Calculated properties

Q: What does optB88-vdW on rev-vdW-DF2 geometries give for an ordered monolayer of the thiol C12H26S (R-SH → RS* + H*, R = dodecyl, H* on a surface anion) on bare tetragonal SrTiO3(001), TiO2-ended (Γ = 4.95 molecules nm⁻², 3/cell) (remark: this kind of calculation missed its lab check; such changes were mostly too negative; protons moved, so the layer isn't quite the equation's product)?
A: The change in work function after coating, taken as the vacuum-level step with band bending neglected is -0.37 eV.